{"formula": "w-Al0.67Sc0.33N(0001) capacitor (Pt(111) electrodes, shorted, V = 0)", "case": "8 cation planes thick, ordered alloy with zigzag chains of the rarer cation, fcc Pt strained to fit the film, abrupt single-domain model, with 1/3 N added for each outermost cation at its top interface, polarized away from the top interface", "xc": "r2SCAN+rVV10", "remark": "not checked against measurements", "out-of-plane electric field in the film (negative if it opposes the polarization) [MV/cm]": -0.8}
{"formula": "Hf0.5Zr0.5O2 (polar orthorhombic Pca2₁) doped with Gd on 12.5% of the cation sublattice and charge-balanced by vacancies on 3.12% of O sites", "case": "fully relaxed, single Hf14Zr14Gd4O62 SQS", "xc": "PBEsol", "remark": "not checked against measurements", "Hill bulk modulus [GPa]": 199, "Hill shear modulus [GPa]": 84}
{"formula": "acac-release step SiH2OC(CH3)(CHC(CH3)(O))* ⟶ acac* + SiH2* at the Mo(110) surface", "case": "acac: acetylacetonate", "xc": "harmonic transition-state theory on RPBE//rev-vdW-DF2", "log10 of the forward rate constant in s⁻¹ (200 °C)": 12.8, "log10 of the forward rate constant in s⁻¹ (300 °C)": 12.9, "log10 of the forward rate constant in s⁻¹ (400 °C)": 12.9, "log10 of the backward rate constant in s⁻¹ (300 °C, per site at unit coverages)": 5.0}
{"formula": "gaseous MoO2Cl2(PH3)", "xc": "PBE0-D3(BJ)", "Mo-O distance (centre to ligand) [Å]": 1.674, "shortest Mo-Cl distance (centre to ligand) [Å]": 2.277, "longest Mo-Cl distance (centre to ligand) [Å]": 2.356, "Mo-P distance (centre to ligand) [Å]": 2.624, "intrinsic atomic orbital charge on the central Mo [e]": 1.50, "Bader charge on the central Mo [e]": 2.44}
{"formula": "1L-WSe2 on polar 1L-In2S3 (α-In2Se3 type)", "case": "30°-twisted 2×2-on-√3×√3 heterostructure, misfit strain in the polar layer, its octahedral side in contact, its dipole directed away from WSe2", "xc": "optB86b-vdW", "remark": "not checked against measurements; rough, as the gap is nearly or fully closed", "interlayer binding energy [meV/Å²]": 19.43, "interlayer spacing between the facing atomic planes [Å]": 3.330}
{"formula": "an intermediate of the gas-phase ligand exchange In(CH3)3 + AlH(CH3)2 → InH(CH3)2 + Al(CH3)3", "case": "singlet, with both the old and the new bonds", "xc": "r2SCAN-D4//ωB97X-D3(BJ)", "remark": "not checked against measurements", "enthalpy at 298 K relative to the separated reactants [kJ/mol]": -112.9}
{"formula": "a bilayer of H-WSTe (Te-W-S from the bottom) on WSe2 midway between AbA BaB and AbA CbC stacking", "case": "sites lettered from the bottom, anions in capitals, strained to a common lattice", "xc": "optB86b-vdW", "remark": "not checked against measurements", "electrostatic potential step (vacuum above minus below) [mV]": -1304.8}
{"formula": "Hf(HBr)(NH)Br adsorbed on the Hf/N-terminated HfN(100) surface", "xc": "rev-vdW-DF2", "remark": "the program warned about an electronic state", "net Bader charge on the adsorbate [e]": -0.56, "work function change on adsorption (one adsorbate per 1.03 nm²) [eV]": 0.00, "highest harmonic wavenumber of the adsorbate [cm-1]": 3432}
{"formula": "bare W(110)", "case": "WCl5 adsorbed on a full inhibitor layer of butanethiol (bound by BuSH → C4H9* + S* + ½ H2; 2.7 per nm²), less one molecule per cell,, 1.48 nm² cell", "xc": "r2SCAN+rVV10", "remark": "not checked against measurements", "molecular adsorption energy (negative if bound) [eV]": -4.96}
{"formula": "amorphous Ga2O3", "case": "O atom (bonded to 4 Ga; 2.67 Å from the defect) at an O vacancy holding one H (charge +1; as H on metal; the missing O was bonded to 3 Ga; nearest metals Ga at 1.7 Å, Ga at 2.0 Å, Ga at 2.0 Å, Ga at 2.9 Å and Ga at 3.1 Å)", "xc": "LAK on r2SCAN geometries", "remark": "such values missed their lab check; a learned potential made the glass", "quadrupole coupling C_Q of ¹⁷O [MHz]": 3.51}
{"formula": "F⁻ attack on a SiF3-SnH3 cluster representing SiGeSn with Si–Sn bond rupture in aqueous medium", "case": "associative attack at 1 molar etchant, with 3 more water molecules included explicitly", "xc": "r2SCAN-D4/SMD//B3LYP-D4", "remark": "this method missed its lab check; rough, as its top isn't a saddle", "Gibbs energy barrier at 25 °C (largest rise from the reactants or any minimum reached first) [kJ/mol]": 26.3, "log10 of the Eyring rate per bond in s⁻¹ (25 °C, 1 mol/L of etchant)": 8.2}
{"formula": "Cu(111) with 1.1 H per nm² on its terrace", "case": "etch step *Cu + *H → CuH(g) (the Cu is an adatom, and takes H from the terrace), 0.88 nm² cell", "xc": "rev-vdW-DF2//r2SCAN+rVV10", "remark": "not checked against measurements; the product is barely a minimum", "reaction energy (to the adsorbed products, before desorption) [eV]": 0.23, "desorption energy of the gaseous product [eV]": 2.09}
{"formula": "amorphous InGaZnO4", "case": "In atom (neighbours O at 2.09, 2.13, 2.17 and 2.20 Å; nearest metal In at 3.14 Å; 2.19 Å from the defect) with the most spin in its sphere at an O vacancy (charge +1; the missing O was bonded to 2 In, 1 Ga and 1 Zn; nearest metals In at 2.1 Å, In at 2.2 Å, Ga at 2.4 Å, Zn at 2.5 Å and In at 3.2 Å)", "xc": "LAK on r2SCAN geometries", "remark": "a learned potential made the glass; this form is never the stable one in HSE06", "net s spin on the atom (in its PAW sphere) [electrons]": 0.086, "net p spin on the atom (in its PAW sphere) [electrons]": 0.054, "net d spin on the atom (in its PAW sphere) [electrons]": 0.007}
{"formula": "Co at the (10-13)[1-210] symmetric tilt boundary in hexagonal close-packed Ru", "case": "taking the place of ruthenium atoms, 2.25 solute atoms per square nanometre", "xc": "r2SCAN + Landauer transport", "remark": "this method missed its lab check on pure metals' clean boundaries; the functionals differ widely on the added resistance; what a magnetic solute adds depends strongly on the functional; the functionals differ on the solute's moment; may not be converged", "specific resistance of one spin channel alone (spin up) [fΩ m²]": 0.779, "specific resistance of one spin channel alone (spin down) [fΩ m²]": 0.654}
{"formula": "bare α-quartz SiO2(0001), closed by siloxane bridges", "case": "etch step (*O)4Si + HF(g) → (*O)3SiF + *OH (HF breaking the Si-O back bond), 1.44 nm² cell", "xc": "transition-state theory on r2SCAN+rVV10", "remark": "this method missed its lab check on barriers; a higher saddle may lie on the way", "log10 of the rate of crossing the barrier in s⁻¹ (from the gas at 1 Torr, per free site, 25 °C)": -23.5, "log10 of the rate of crossing the barrier in s⁻¹ (from the gas at 1 Torr, per free site, 250 °C)": -12.6, "log10 of the rate of crossing the barrier in s⁻¹ (from the gas at 1 Torr, per free site, 600 °C)": -6.7, "log10 of the rate constant of crossing the barrier in s⁻¹ (from the adsorbed state, 25 °C)": -18.2, "log10 of the rate constant of crossing the barrier in s⁻¹ (from the adsorbed state, 250 °C)": -5.8}
{"formula": "TiAl (titanium monoaluminide)", "sg": "P4/mmm", "case": "γ-line for a rigid shift of 1/2[1-10] on the (111) plane, 2% biaxial compressive strain in the plane", "xc": "r2SCAN", "slip vector length [Å]": 2.756}